First-principles data

When the reaction Al-O + H2 → Al-H + H-O of one molecule with one Al-O bond in Al3O3N in non-crystalline form (at one 1.76 Å bond picked as typical, with the attacked Al bonded to 2 O and 2 N, and the leaving O to 3 Al at angles of 93° and 137° to the bond, at the transition state) is calculated with r²SCAN+rVV10 (remark: a learned potential made the glass; other bonds change too; the attacked bond doesn't fully break), the wavenumber of the imaginary mode with the remaining glass immobilised is 206 1/cm, the leaving-group distance d(Al–O_lg) at the attacked Al is 1.96 angstrom, the Al(attacked)–H(attacking, from the molecule) distance is 1.76 angstrom, the distance between the molecule's attacking and transferred hydrogen atoms is 1.26 angstrom and the distance between the leaving-group oxygen and the transferring hydrogen is 1.06 angstrom.

We ran r²SCAN+rVV10 on the reaction B-O + CH3OH → B-OCH3 + H-O of one molecule with one B-O bond in borophosphosilicate glass with three B and two P to 14 Si (modelled as Si28B6P4O75) (at one 1.35 Å bond picked as typical, with the attacked B bonded to 3 O, and the leaving O to 1 B and 1 Si at an angle of 149° to the bond, at the transition state) (remark: the glass is a bond-switching model; the attacked bond doesn't fully break) and found that its wavenumber of the imaginary mode with the remaining glass immobilised is 944 1/cm, its leaving-group distance d(B–O_lg) at the attacked B is 1.64 angstrom, its distance from the molecule-derived O to the attacked B site is 1.53 angstrom, its distance of the transferred hydrogen atom from the molecule's oxygen atom is 1.30 angstrom and its distance between the leaving-group oxygen and the transferring hydrogen is 1.15 angstrom.

When the reaction Si-C + HCl → Si-Cl + H-C of one molecule with one Si-C bond in hydrogenated amorphous silicon carbonitride (SiCN:H) with 21% H (modelled as Si46N32C26H28) (at one 1.94 Å bond picked for a low transition state, with the attacked Si bonded to 2 N and 2 C, and the leaving C to 4 Si at angles of 85°, 91° and 134° to the bond, at the transition state) is calculated with r²SCAN+rVV10 (remark: the glass is a bond-switching model; the highest of 2 saddles; a higher saddle may lie on the way), the wavenumber of the imaginary mode with the remaining glass immobilised is 1049 1/cm, the leaving-group distance d(Si–C_lg) at the attacked Si is 2.05 angstrom, the distance from the molecule-derived Cl to the attacked Si site is 3.20 angstrom, the distance of the transferred hydrogen atom from the molecule's chlorine atom is 1.70 angstrom and the distance between the leaving-group carbon and the transferring hydrogen is 1.42 angstrom.

When the reaction S-S + HBr → S-Br + H-S of one molecule with one S-S bond in GeS2 in non-crystalline form (at one 2.06 Å bond picked for a low product, with the attacked S bonded to 1 S and 1 Ge, and the leaving S to 1 S and 1 Ge at an angle of 114° to the bond, at the transition state) is calculated with r²SCAN+rVV10 (remark: a learned potential made the glass), the wavenumber of the imaginary mode with the remaining glass immobilised is 54 1/cm, the internuclear distance r(S–S), attacked atom to leaving atom is 2.04 angstrom, the distance from the molecule-derived Br to the attacked S site is 3.09 angstrom, the distance of the transferred hydrogen atom from the molecule's bromine atom is 2.92 angstrom and the distance between the leaving-group sulfur and the transferring hydrogen is 1.38 angstrom.

We ran r²SCAN+rVV10 on the reaction Se-Se + H2O → Se-OH + H-Se of one molecule with one Se-Se bond in amorphous As2Se3 (at one 2.31 Å bond picked as typical, with the attacked Se bonded to 1 Se and 1 As, and the leaving Se to 1 Se and 1 As at an angle of 103° to the bond, at the transition state) (remark: a learned potential made the glass; other bonds change too) and found that its wavenumber of the imaginary mode with the remaining glass immobilised is 297 1/cm, its internuclear distance r(Se–Se), attacked atom to leaving atom is 3.99 angstrom, its distance from the molecule-derived O to the attacked Se site is 1.92 angstrom, its distance of the transferred hydrogen atom from the molecule's oxygen atom is 1.40 angstrom and its distance between the leaving-group selenium and the transferring hydrogen is 1.61 angstrom.

We ran r²SCAN+rVV10 on the reaction Si-O + HBr → Si-Br + H-O of one molecule with one Si-O bond in Si4O5N2 in non-crystalline form (at one 1.61 Å bond picked as typical, with the attacked Si bonded to 3 O and 1 N, and the leaving O to 2 Si at an angle of 149° to the bond, at the transition state) (remark: a learned potential made the glass; the attacked bond doesn't fully break) and found that its wavenumber of the imaginary mode with the remaining glass immobilised is 372 1/cm, its leaving-group distance d(Si–O_lg) at the attacked Si is 1.81 angstrom, its distance from the molecule-derived Br to the attacked Si site is 2.76 angstrom, its distance of the transferred hydrogen atom from the molecule's bromine atom is 3.10 angstrom and its distance between the leaving-group oxygen and the transferring hydrogen is 0.98 angstrom.

We ran r²SCAN+rVV10 on the reaction B-N + CH3OH → B-OCH3 + H-N of one molecule with one B-N bond in a-SiBCN (8 at.% H, Si28B24N54C8H10 supercell) (at one 1.51 Å bond picked as typical, with the attacked B bonded to 2 N and 1 C, and the leaving N to 1 B and 2 Si at angles of 124° and 140° to the bond, at the transition state) (remark: the glass is a bond-switching model; the attacked bond doesn't fully break) and found that its wavenumber of the imaginary mode with the remaining glass immobilised is 1470 1/cm, its leaving-group distance d(B–N_lg) at the attacked B is 1.77 angstrom, its distance from the molecule-derived O to the attacked B site is 1.57 angstrom, its distance of the transferred hydrogen atom from the molecule's oxygen atom is 1.22 angstrom and its distance between the leaving-group nitrogen and the transferring hydrogen is 1.34 angstrom.

When the reaction Ti-O + NH3 → Ti-NH2 + H-O of one molecule with one Ti-O bond in TiSi2O6 in non-crystalline form (at one 1.79 Å bond picked as typical, with the attacked Ti bonded to 4 O, and the leaving O to 1 Si and 1 Ti at an angle of 129° to the bond, at the transition state) is calculated with r²SCAN+rVV10 (remark: a learned potential made the glass; the attacked bond doesn't fully break), the wavenumber of the imaginary mode with the remaining glass immobilised is 435 1/cm, the leaving-group distance d(Ti–O_lg) at the attacked Ti is 2.15 angstrom, the distance from the molecule-derived N to the attacked Ti site is 2.01 angstrom, the distance of the transferred hydrogen atom from the molecule's nitrogen atom is 1.51 angstrom and the distance between the leaving-group oxygen and the transferring hydrogen is 1.08 angstrom.